Computed values

## YTbSb2 [P4/mmm]
r2SCAN+rVV10 results
formation energy from the elements: -1.41 eV per atom

## Ga2V2C [P6_3/mmc]
r2SCAN results
formation energy from the elements: -0.47 eV per atom

## CuAu-type GaInAs2
r2SCAN+rVV10 results
formation energy from the elements: -0.38 eV per atom

## Al3Pt17Fe10 [P-1]
r2SCAN results
formation energy from the elements: -0.45 eV per atom

## HfGe [Fm-3m]
r2SCAN results
formation energy from the elements: -0.69 eV per atom

## Bi7NdLa7IO32 [P1]
r2SCAN results
formation energy from the elements: -2.10 eV per atom

## Mo7V [P4/mmm]
r2SCAN results
formation energy from the elements: -0.06 eV per atom

## Ti2Sc2N3 [R-3m], without spin polarization
r2SCAN results
formation energy from the elements: -1.76 eV per atom

## Re3N [P6_3/mmc]
r2SCAN results
formation energy from the elements: -0.04 eV per atom

## CsPt4SiTe2 [P4/mmm]
r2SCAN results
formation energy from the elements: -0.56 eV per atom

## Al2BaAs2 [P6_3/mmc]
r2SCAN+rVV10 results
formation energy from the elements: -0.79 eV per atom

## Bi2SiO4 [Ccce]
r2SCAN+rVV10 results
formation energy from the elements: -1.81 eV per atom